Calculated properties

PBE predicts that indium aluminum nitride (InAlN2) in Cm, monoclinic (ε_[010] = +2.4%, uniaxial) has a mean electron mass of 0.15 electron masses.
revTPSS predicts that yttrium indium nitride (YInN2) in P3m1, trigonal has a mean electron mass of 0.17 electron masses.
GLLB-SC predicts that MgCu2SnS4 in I-4 (+0.75% uniaxial strain along [001]) has a mean electron mass of 0.19 electron masses.
r²SCAN predicts that ZnInGaTe4 in C2 (+3% biaxial strain in the (001) plane, other dimensions held) has a mean electron mass of 0.13 electron masses.
rVV10 predicts that indium scandium aluminum nitride (InScAl2N4) in P3m1, trigonal ((10-10) plane strained biaxially by +2%) has a mean electron mass of 0.26 electron masses.
WC gives rutile-type ZrO2 in P42/mnm (remark: doubtful) a mean electron mass of 0.79 electron masses.
When unstrained TiBaO3 (P4mm) is measured, the electron mass is 6.5 m_e. PBE predicts that hexagonal TiBaO3 in P6_3/mmc, hexagonal (ε_[0001] = -1%, uniaxial) has a mean electron mass of 0.69 electron masses.
LDA gives beryllium magnesium mercury sulfide (BeMg3Hg3S7) in R3m, rhombohedral a mean electron mass of 0.12 electron masses.
PBEsol gives BaCaSn2O6 in P4/mmm a mean electron mass of 0.19 electron masses.
LDA gives mercury zinc sulfide (HgZnS2) in P3m1, trigonal (pressure: 1 GPa) a mean electron mass of 0.06 electron masses.
PBE+D3 predicts that SnSiS4 in P2, monoclinic (remark: doubtful) has a mean electron mass of 1.63 electron masses.
LDA gives Ti2PbSiO8 in P3m1, trigonal (pressure: 1 GPa) a mean electron mass of 0.74 electron masses.
PBE gives potassium molybdenum sulfide (KMoS2) in P-1, triclinic a mean electron mass of 0.57 electron masses.
LDA gives lithium strontium aluminum telluride (Li3SrAlTe4) in P-43m, cubic ((001) in-plane biaxial strain of +2%, no out-of-plane cell relaxation) a mean electron mass of 0.30 electron masses.
PBEsol predicts that ZrSiC2 in R3m has a mean electron mass of 0.49 electron masses.
PBEsol gives tantalum oxide (Ta2O5) in Pmm2, orthorhombic ((001) plane strained biaxially by +1.2%) a mean electron mass of 0.55 electron masses.